Computed values

formula	symmetry	case	method	remark	result
Ti6Al2C	Fm-3m	-	r2SCAN	-	net spin moment 0.3 μ_B/atom
CrO₂S₃Sb₂	I4/mmm, no. 139	-	PBEsol	-	polycrystalline shear wave velocity 2.867 km/s; elastic-constant Debye temperature TD 381.6 K
Sr-Pd-Al compound Sr₂PdAl	R3m, no. 160	-	r2SCAN+D3(BJ)-ATM+SOC	-	heat of formation -0.5 eV per atom
3R-copper aluminum dioxide	-	-	HSE06	-	lowest ω_opt(Γ) (< 0 if imaginary) 152.3 cm-1
ordered Mg₀.₅Cd₀.₅S	P4̄m2, no. 115	-	PBEsol	-	ε(0) 8
Ca4Si2Se7S	Pm	+1.6% biaxial strain in the (100) plane, other dimensions held	PBEsol	without LO-TO splitting	highest phonon wavenumber at q = 0 (without LO–TO splitting) 468 cm-1
gold aluminum sulfide AuAlS₂	C2/c, no. 15	(001) biaxial strain, ε = -0.75%	PET-OMat-S (machine-learned potential)	-	cell volume per atom 19 Å³/atom
Sn3ZnO4	Amm2	-1% biaxial strain in the (001) plane	HSE06+D3	-	d_max from Zn to its first coordination shell 2.017 Å; out-of-plane strain normal to (001) 0.430 %
ordered Cd₀.₆Zn₀.₄Se₀.₈Te₀.₂	Cm, no. 8	-	HSE06	-	shortest center-to-vertex distance in the Se coordination polyhedron 2.480 Å; d_max from Se to its first coordination shell 2.672 Å
cesium potassium telluride CsKTe	P4₂/mmc, no. 131	-	PBEsol+D3(BJ)	-	heat of formation -1.0 eV per atom
barium tin telluride BaSn₃Te₄	Pm3̄m, no. 221	-	PBEsol	-	elastic-constant Debye temperature TD 189.4 K
Sc-Rh-Ga-Al compound ScRhGaAl₄	P4/mmm, no. 123	-	PET-MAD-S 1.6 (machine-learned potential)	-	heat of formation -0.7 eV per atom